Task: estimate the r²SCAN result for a neutral La vacancy (V(La)) in La2Pd4InSi3 (P-4m2) (30-atom cell, from the pure elements).
Answer: formation enthalpy 4.36 eV

Task: estimate the r²SCAN result for neutral antisite Bi on the Ni sublattice (Bi(Ni)) in NiBiSe (P213) (24-atom cell, from the pure elements).
Answer: formation enthalpy 2.24 eV

Q: What does GAM give for a neutral Pt vacancy (site 4 of 4) in Ta2Pt9Ni (P4/mmm) (24-atom cell, from the pure elements) (remark: doubtful: it includes the strain energy of another functional's geometry)?
A: The formation enthalpy is 2.32 eV.

Task: estimate the r²SCAN+SOC result for a neutral Ga vacancy (V(Ga)) (site 1 of 2) in InGa3N2As2 (Cmm2) (32-atom cell, from the pure elements) (remark: doubtful: it includes the strain energy of another functional's geometry).
Answer: formation enthalpy 1.64 eV

Task: estimate the HSE06+D3(BJ) result for neutral interstitial Te (Te(i)) in Sr3Sb2S4Te2 (R-3m) (33-atom cell, from the pure elements) (remark: doubtful: it includes the strain energy of another functional's geometry).
Answer: formation enthalpy 1.43 eV

Task: estimate the TM result for a neutral In vacancy (V(In)) (12-fold site) in IrIn3 (Cmcm) (24-atom cell, In-rich) (remark: doubtful: it includes the strain energy of another functional's geometry).
Answer: formation enthalpy 1.72 eV

Q: What does PBEsol give for a neutral As vacancy (8-fold site) in Ba2Cd2As3 (C2/m) (42-atom cell, from the pure elements)?
A: The formation enthalpy is 1.63 eV.

Task: estimate the r²SCAN result for neutral O in an interstitial position (O(i)) in Ca3Au8Sn3 (P-1) (28-atom cell, from the pure elements).
Answer: formation enthalpy -2.32 eV

Task: estimate the HSE06 result for a neutral Fe vacancy (V(Fe)) in iron(IV) chloride (FeCl4) (Cmmm) (40-atom cell, Fe-rich) (remark: doubtful: it includes the strain energy of another functional's geometry).
Answer: formation enthalpy 3.83 eV

Task: estimate the HSE06 result for a neutral In vacancy (V(In)) (site 1 of 2) in ordered In0.75Ga0.25Sb (P-4m2) (32-atom cell, from the pure elements) (remark: doubtful: it includes the strain energy of another functional's geometry).
Answer: formation enthalpy 3.12 eV

Q: What does PBEsol give for neutral N in an interstitial position (N(i)) in Zr4C3P (R-3m) (32-atom cell, from the pure elements)?
A: The formation enthalpy is 1.68 eV.

Task: estimate the r²SCAN result for neutral antisite Pd on the Si sublattice (Pd(Si)) in TiPd5Si (P4/mmm) (28-atom cell, from the pure elements).
Answer: formation enthalpy 2.95 eV

Q: What does r²SCAN+SOC give for a neutral Zn vacancy (V(Zn)) (next to 4 Au, 4 Ca and 3 Zn) in Ca3Au4Zn7 (P-1) (28-atom cell, from the pure elements) (remark: doubtful: it includes the strain energy of another functional's geometry)?
A: The formation enthalpy is 0.67 eV.

Task: estimate the AM05 result for a neutral P vacancy (V(P)) (next to 2 Ga and 2 In) in InGa3P2As2 (Pmm2) (32-atom cell, from the pure elements) (remark: doubtful: it includes the strain energy of another functional's geometry).
Answer: formation enthalpy 2.72 eV

Task: estimate the r²SCAN result for a neutral Si-on-Co antisite in Fe3CoSi4 (R3) (32-atom cell, from the pure elements) (remark: doubtful).
Answer: formation enthalpy 2.18 eV

Task: estimate the r²SCAN+D3(BJ) result for a neutral O interstitial in 1T-PtSe2 (P-3m1) (27-atom cell, Se-rich).
Answer: formation enthalpy 0.00 eV

Task: estimate the r²SCAN+rVV10 result for a neutral B vacancy (V(B)) (site 6 of 8) in Fe5Co3B8 (Pm) (32-atom cell, from the pure elements) (remark: doubtful: it includes the strain energy of another functional's geometry).
Answer: formation enthalpy 1.06 eV

Q: What does PET-MAD-S 1.6 (machine-learned potential) give for neutral antisite Sn on the Pt sublattice (Sn(Pt)) (site 2 of 3) in Ba2Pt4Ga3Sn (P-4m2) (30-atom cell, from the pure elements)?
A: The formation enthalpy is 1.33 eV.

Task: estimate the GAM result for neutral antisite Ni on the Fe sublattice (Ni(Fe)) (next to 4 Ni, 4 Pd and 4 Pt) in Fe2Pt2PdNi3 (P4mm) (32-atom cell, from the pure elements) (remark: doubtful: it includes the strain energy of another functional's geometry).
Answer: formation enthalpy 0.43 eV

Task: estimate the PBEsol result for a neutral Zn vacancy (V(Zn)) (site 1 of 3) in HgZnSTe (P3m1) (36-atom cell, from the pure elements).
Answer: formation enthalpy 2.25 eV

Q: What does LDA give for a neutral vanadium vacancy (Vac(V)) (site 1 of 3) in TiV3O8 (Pm) (24-atom cell, from the pure elements) (remark: doubtful: it includes the strain energy of another functional's geometry)?
A: The formation enthalpy is 4.33 eV.

Q: What does rVV10 give for a neutral Pd vacancy (site 4 of 4) in Pd4Te5S3 (P3m1) (36-atom cell, from the pure elements)?
A: The formation enthalpy is 0.96 eV.

Q: What does HSE06 give for a neutral Zr vacancy (V(Zr)) (site 2 of 5) in HfZr5NbN7 (R3m) (42-atom cell, from the pure elements) (remark: doubtful: it includes the strain energy of another functional's geometry)?
A: The formation enthalpy is 2.61 eV.

Q: What does HSE06 give for a neutral Ca vacancy (V(Ca)) in Ca2IrPt3Si4 (P-4m2) (30-atom cell, from the pure elements) (remark: doubtful: it includes the strain energy of another functional's geometry)?
A: The formation enthalpy is 3.53 eV.